HSE06, on rev-vdW-DF2's cells gives Pd<sub>2</sub>S<sub>3</sub> [Pmmn] a HSE06 band gap change under 1% in-plane tensile strain of 62 meV.